Calculated properties

formula & system & functional & remark & result \\
\hline
α-cristobalite SiO2(101) with 4.9 single silanols per nm² & reaction O-H* + SiHMe3 → O-SiMe3* + H2 (first ligand exchange), 1.63 nm² cell & transition-state theory on r²SCAN+rVV10 & this method missed its lab check on barriers & log10(k_f/s⁻¹) at 300 °C starting from the adsorbed pre-reaction complex -1.6; log10(k_f/s⁻¹) at 400 °C starting from the adsorbed pre-reaction complex 0.4 \\
bare monoclinic WO3(001) & ordered monolayer of C6H6O (R-OH → RO* + H*, R = phenyl, H* on a surface anion), 3.69 molecules per nm², 2 per cell & r²SCAN+rVV10 on rev-vdW-DF2 geometries & this kind of calculation missed its lab check; such changes were mostly too negative; protons moved, so the layer isn't quite the equation's product & work function change upon coating (vacuum level shift, no band bending) -1.27 eV \\